Simulation summary

According to r2SCAN on r2SCAN+rVV10 geometries, a Cl atom (in Cl4Mo; bonded to Mo, and to Rh of the surface; one of 2 alike) of the adsorbed product of the step MoCl5 → MoCl4* + Cl* on bare Rh(111) surface (at a coverage of 1.01/nm²) (remark: the product may have lower forms) has a Cl Bader charge (ground state) of -0.49 e, a Bader charge of Cl with the core hole (hole charge included) of -0.01 e and a change in adsorbate Bader electron population from the ground state to the core-hole state (overestimates electron transfer) of 0.74.